DFT results

When Si-site Nb in 3C-SiC (F-43m) is calculated with DD-RSH-CAM (remark: further charges may be stable), the E(1+/0) - E_VBM is 2.33 eV and the E_CBM - E(1+/0) is 0.13 eV.
When In-site Sn in Ga₃InN₄ (Cm) is calculated with hybrid DFT (HSE06), the E(1+/0) - E_VBM is 2.16 eV and the E_CBM - E(1+/0) is 0.02 eV.